Simulation summary

When Nb substituting for Ta in Ta2Pt9Al (P4/mmm) (1 in 4) is calculated with PBEsol, the substitution energy E_sub is 0.19 eV. We ran PET-MAD-S 1.6 (machine-learned potential) on an antimony substitutional on tellurium (Sb_{Te}) in ScTlTe2 (scandium thallium telluride) (R-3m) (1 of 14 replaced) and found that its substitution energy E_sub is 1.62 eV. When Ta substituting for La in LaAu5 (P6/mmm) (1 in 6) is calculated with MACE-MPA-0 (machine-learned potential), the substitution energy E_sub is 3.93 eV. We ran PET-OMat-S (machine-learned potential) on a cadmium substitutional on gold (Cd_{Au}) (5-fold site) in La-Au-In compound LaAu3In4 (P4/mmm) (1 of 12 replaced) and found that its substitution energy E_sub is 0.77 eV. We ran r2SCAN on a gold substitutional on zinc (Au_{Zn}) in Ba2Zn2AsSbF2 (P4mm) (1 of 8 replaced) and found that its substitution energy E_sub is 0.55 eV. When a gold substitutional on ruthenium (Au_{Ru}) (8-fold site) in Y-Ru-Zn compound Y3Ru3Zn8 (C2/m) (1 of 6 replaced) is calculated with PBEsol, the substitution energy E_sub is -0.06 eV. When a phosphorus substitutional on sulfur (P_{S}) in Ag3SF2 (C2/m) (1 of 5 replaced) is calculated with r2SCAN (remark: doubtful: it includes the strain energy of another functional's geometry), the substitution energy E_sub is 0.80 eV. When a nickel substitutional on copper (Ni_{Cu}) (next to 4 Al and 8 Cu) in Cu-Al compound Cu5Al4 (I4/mmm) (1 of 15 replaced) is calculated with HSE06, the substitution energy E_sub is -0.79 eV. When a zirconium substitutional on titanium (Zr_{Ti}) in Ti-Mo compound Ti2Mo (I4/mmm) (1 of 18 replaced) is calculated with MACE-MPA-0 (machine-learned potential), the substitution energy E_sub is 0.17 eV. When a magnesium substitutional on scandium (Mg_{Sc}) (8-fold site) in Y-Sc-Ir compound YSc4Ir5 (P4/mmm) (1 of 16 replaced) is calculated with PET-OMAD-S (machine-learned potential), the substitution energy E_sub is 1.26 eV. We ran HSE06 on a cadmium substitutional on silicon (Cd_{Si}) in FeB-type TiSi (Pnma) (1 of 16 replaced) and found that its substitution energy E_sub is 2.95 eV. We ran PBEsol on a tin substitutional on tantalum (Sn_{Ta}) in fergusonite GdTaO4 (C2/c) (1 of 4 replaced) and found that its substitution energy E_sub is 6.76 eV. When a germanium substitutional on aluminum (Ge_{Al}) in Pd-Al compound PdAl (P213) (1 of 16 replaced) is calculated with AM05 (remark: doubtful: it includes the strain energy of another functional's geometry), the substitution energy E_sub is 0.67 eV. We ran r2SCAN on a sodium substitutional on strontium (Na_{Sr}) in Ba-Sr-In compound Ba3Sr2In4 (P-3m1) (1 of 8 replaced) and found that its substitution energy E_sub is 0.78 eV. We ran PET-OMat-S (machine-learned potential) on a carbon substitutional on tin (C_{Sn}) (next to 1 Ge and 3 Si) in ordered Si0.5Ge0.1875Sn0.3125 (P1) (1 of 10 replaced) and found that its substitution energy E_sub is 2.05 eV. When a nitrogen substitutional on oxygen (N_{O}) (4-fold site) in Y2Zr2O7 (yttrium zirconium oxide) (C2/m) (1 of 21 replaced) is calculated with r2SCAN, the substitution energy E_sub is 5.65 eV. We ran AM05 on a bromine substitutional on selenium (Br_{Se}) in KCuSe (potassium copper selenide) (P63/mmc) (1 of 8 replaced) (remark: doubtful: it includes the strain energy of another functional's geometry) and found that its substitution energy E_sub is 1.26 eV. When a palladium substitutional on cobalt (Pd_{Co}) in Co2ZnGe (cobalt zinc germanide) (P4/mmm) (1 of 16 replaced) is calculated with MACE-MPA-0 (machine-learned potential), the substitution energy E_sub is -0.21 eV. We ran N12 on V substituting for Mo (site 1 of 3) in Mo3SnS7Te (P3m1) (1 in 9) (remark: doubtful: it includes the strain energy of another functional's geometry) and found that its substitution energy E_sub is 0.17 eV. When a platinum substitutional on gold (Pt_{Au}) (5-fold site) in Sr2Au3Sn4Ge (strontium gold tin germanide) (C222) (1 of 9 replaced) is calculated with PET-OMat-S (machine-learned potential), the substitution energy E_sub is -0.69 eV. We ran SevenNet-0 (machine-learned potential) on a cadmium substitutional on iron (Cd_{Fe}) (next to 8 Fe) in Fe11Si5 (iron silicide) (Pm-3m) (1 of 22 replaced) and found that its substitution energy E_sub is 2.70 eV. We ran r2SCAN+SOC on an arsenic substitutional on silicon (As_{Si}) in Ti2RhSi2 (titanium rhodium silicide) (P4/mbm) (1 of 12 replaced) (remark: doubtful: it includes the strain energy of another functional's geometry) and found that its substitution energy E_sub is 0.32 eV. We ran PBEsol on Hg substituting for B (site 1 of 2) in InAl3B2As6 (P1) (1 in 4) (remark: doubtful: a reported test of magnetic order or of stability may not show what is said of it) and found that its substitution energy E_sub is -0.88 eV. We ran SevenNet-l3i5 (machine-learned potential) on a nitrogen substitutional on oxygen (N_{O}) (next to 1 Hf and 2 Zr) in HfZr2TiO8 (hafnium zirconium titanium oxide) (C2/m) (1 of 24 replaced) and found that its substitution energy E_sub is 5.24 eV.